First-principles data

[DFT (PBEsol)] In3Sn (I4/mmm): intraband plasma frequency ωp (isotropic average) = 9.658 eV, bare in-plane plasma frequency ωp,ab = 9.425 eV, c-axis Drude plasma frequency = 10.11 eV, ρ0λ averaged over transport directions = 7.520 10⁻¹⁶ Ω m², ρλ perpendicular to the c-axis = 7.779 10⁻¹⁶ Ω m², (ρλ)_c = 7.050 10⁻¹⁶ Ω m²
[r2SCAN meta-GGA] tetragonal CaSc2Au3 (P4/mmm), on the lattice of CaY2Au3 (remark: doubtful: a control may not isolate what it is meant to, or may not be quite as described): intraband plasma frequency ωp (isotropic average) = 4.544 eV, c-axis Drude plasma frequency = 2.999 eV, ρ0λ averaged over transport directions = 13.51 10⁻¹⁶ Ω m², (ρλ)_c = 23.10 10⁻¹⁶ Ω m²
[r2SCAN meta-GGA] Ni2Si (P4/nmm): intraband plasma frequency ωp (isotropic average) = 3.318 eV, bare in-plane plasma frequency ωp,ab = 3.441 eV, c-axis Drude plasma frequency = 3.056 eV, ρ0λ averaged over transport directions = 25.00 10⁻¹⁶ Ω m², ρλ perpendicular to the c-axis = 22.69 10⁻¹⁶ Ω m², (ρλ)_c = 31.41 10⁻¹⁶ Ω m²; vs lab value: Ni2Si (Pnma): plasma energy 2.4 eV (optical)
[DFT (PBEsol)] tetragonal RhCu3 (I4/mmm) (remark: doubtful): intraband plasma frequency ωp (isotropic average) = 2.647 eV, bare in-plane plasma frequency ωp,ab = 2.895 eV, c-axis Drude plasma frequency = 2.065 eV
[r2SCAN meta-GGA] tetragonal MgLa4Cu (P4/mmm): intraband plasma frequency ωp (isotropic average) = 3.575 eV, bare in-plane plasma frequency ωp,ab = 3.916 eV, c-axis Drude plasma frequency = 2.770 eV, ρ0λ averaged over transport directions = 14.41 10⁻¹⁶ Ω m², ρλ perpendicular to the c-axis = 12.64 10⁻¹⁶ Ω m², (ρλ)_c = 20.01 10⁻¹⁶ Ω m²
[r2SCAN meta-GGA] hexagonal Hf2Sn (P63/mmc): intraband plasma frequency ωp (isotropic average) = 2.493 eV, bare in-plane plasma frequency ωp,ab = 1.988 eV, c-axis Drude plasma frequency = 3.277 eV, ρ0λ averaged over transport directions = 38.50 10⁻¹⁶ Ω m², ρλ perpendicular to the c-axis = 54.36 10⁻¹⁶ Ω m², (ρλ)_c = 24.31 10⁻¹⁶ Ω m²
[DFT (PBEsol)] tetragonal Y2TaNbSi2 (P-4m2): intraband plasma frequency ωp (isotropic average) = 3.272 eV, bare in-plane plasma frequency ωp,ab = 3.178 eV, c-axis Drude plasma frequency = 3.453 eV, ρ0λ averaged over transport directions = 13.70 10⁻¹⁶ Ω m², ρλ perpendicular to the c-axis = 13.56 10⁻¹⁶ Ω m², (ρλ)_c = 13.99 10⁻¹⁶ Ω m²
[r2SCAN meta-GGA] tetragonal Hf4NiGe (I422): intraband plasma frequency ωp (isotropic average) = 3.174 eV, bare in-plane plasma frequency ωp,ab = 2.711 eV, c-axis Drude plasma frequency = 3.942 eV, ρ0λ averaged over transport directions = 13.59 10⁻¹⁶ Ω m², ρλ perpendicular to the c-axis = 15.76 10⁻¹⁶ Ω m², (ρλ)_c = 10.67 10⁻¹⁶ Ω m²